Computed values

According to r²SCAN, PaCrPdO$_{6}$ (space group P-31c, No. 163) has a magnitude of the O quadrupole coupling constant of 7.81 MHz and a highest-frequency O NQR line of 2.22 MHz.